## Sc$_2$InN$_3$ in P$\bar{3}$m1, No. 164, (10$\bar{1}$0) slab, d$_{slab}$ = 8.4 Å
PBEsol results
conduction band minimum below the vacuum level: 3.46 eV

## Ga5AsSb4 in I-4m2, (100) surface, 4.3 Å film
PET-MAD-S 1.6 (machine-learned potential) results
surface energy: 0.48 J m⁻²

## lithium bismuthide (Li$_3$Bi) in P6$_3$/mmc, No. 194, Sb$_{\mathrm{Bi}}$ defect, substituted fraction x = 1/6
SevenNet-l3i5+D3(BJ) (machine-learned potential) results
energy of substitution: -0.41 eV

## VNiSi in P$\bar{6}$2m, No. 189
LDA results
remark: not the ground state
density of states N(E) averaged over approximately E$_F$ ± 0.4 eV: 1.008 states/eV per atom
spin polarization near the Fermi level: 8.94 %
largest local magnetic moment (spin contribution): 0.437 Bohr magnetons

## aluminum niobate (AlNbO$_4$) in Pbcn, No. 60, (0 1 0) slab, d$_{slab}$ = 16.9 Å
HSE06 results
VBM depth below vacuum: 7.89 eV

## MoB2 in P63/mmc, C substituting for B (site 2 of 3), 12.5% C
r²SCAN results
unit-cell edge length a: 2.949 angstrom
length of lattice vector c: 14.42 angstrom
avg. dopant–NN distance (3 neighbors): 1.702 angstrom
relative variation of the volume per atom: -0.810 %

## SnSiGe$_2$ in P3m1, No. 156, (11$\bar{2}$0) slab, 8.2-Å-thick slab passivated with hydrogen
r²SCAN results
remark: doubtful: it includes the strain energy of another functional's geometry
excess energy per unit surface area vs. the bulk and free H$_2$ molecules: 0.279 J m⁻²

## HfTiO4 in I41md
MACE-MPA-0 (machine-learned potential) results
cell volume per atom: 11.7 Å³/atom

## fergusonite yttrium niobate, (0 1 0) slab, d$_{slab}$ = 10.9 Å
HSE06@PBE results
computed bandgap energy: 5.44 eV
experiment: bulk YNbO4 (C2/c): optical gap = 4.3 eV (luminescence excitation spectrum)

## rocksalt magnesium oxide, F$_{\mathrm{O}}$ defect, substituted fraction x = 1/16
r2SCAN+D4 results
remark: doubtful
total spin moment m$_s$ of the cell: 0.000 Bohr magnetons
largest local magnetic moment (spin contribution): 0.000 Bohr magnetons

## ZrCuSi$_2$ in P4/nmm, No. 129, -1% biaxial strain in the (001) plane, indexed on the ordered cell
PBE results
density of states N(E) averaged over approximately E$_F$ ± 0.4 eV: 0.344 states/eV per atom

## W$_3$MoSe$_8$ in Imm2, No. 44, V$_{\mathrm{Se}}^{0}$ defect (site 2 of 4), 24-atom supercell
rVV10 results
average outward displacement of the defect's nearest neighbors: -0.089 angstrom
maximum change in position of a host atom: 0.107 angstrom